DFT results

the aqueous cleavage of the Nb-O bond of NbO(OH)2-ONbO(OH)2 (a cluster model of Nb2O5) by HF, 3 further explicit waters, etchant at 1 mol/L, a path on which the metal first binds the new group by ωB97M-V/SMD//B3LYP-D4 (remark: this method missed its lab check; the change with temperature is unreliable; the metal has fewer neighbors than in many solids, so may react far more easily than its film; the metal may hold too few waters; ωB97M-V's barriers on metals are below measured ones; forms with a further bridge, which can be much lower, were left out) -> ΔG‡ at 80 °C (maximum rise in G from the reactants or any prior minimum) 37.9 kJ mol⁻¹, base-10 logarithm of the per-bond Eyring rate in s⁻¹ at 80 °C and an etchant concentration of 1 mol L⁻¹ 7.3
the aqueous cleavage of the Ge-Ge bond of Ge(OH)-Ge at a corner of a ten-atom cage cut from germanium and capped with H, as on a (111) face (a cluster model of germanium) by OH⁻, 3 further explicit waters, etchant at 1 mol/L, direct path with no adduct by ωB97M-V/SMD//B3LYP-D4 (remark: this method missed its lab check; the change with temperature is unreliable; ωB97M-V's barriers for Ge and SiGe are far above those from measured etch rates) -> ΔG‡ at 80 °C (maximum rise in G from the reactants or any prior minimum) 104.4 kJ mol⁻¹, base-10 logarithm of the per-bond Eyring rate in s⁻¹ at 80 °C and an etchant concentration of 1 mol L⁻¹ -2.6
reaction of the NH2O⁻ anion with SiH(GeH3)(OH)–GeH3 (model compound for SiGe) that cleaves the Si–Ge linkage in water, plus 3 explicit H2O, etchant conc. 1 M, proceeding associatively by ωB97M-V/SMD//B3LYP-D4 (remark: this method missed its lab check; the change with temperature is unreliable; ωB97M-V's barriers for Ge and SiGe are far above those from measured etch rates) -> ΔG‡ at 80 °C (maximum rise in G from the reactants or any prior minimum) 38.8 kJ mol⁻¹, base-10 logarithm of the per-bond Eyring rate in s⁻¹ at 80 °C and an etchant concentration of 1 mol L⁻¹ 7.1
aqueous cleavage of the Si-Si bond of SiH(NH2)2-SiH3 (a cluster model of silicon-rich nitride) by F⁻, plus 3 explicit H2O, etchant conc. 1 M, proceeding associatively by ωB97M-V/SMD//B3LYP-D4 (remark: this method missed its lab check; the change with temperature is unreliable) -> ΔG‡ at 80 °C (maximum rise in G from the reactants or any prior minimum) 67.4 kJ mol⁻¹, base-10 logarithm of the per-bond Eyring rate in s⁻¹ at 80 °C and an etchant concentration of 1 mol L⁻¹ 2.9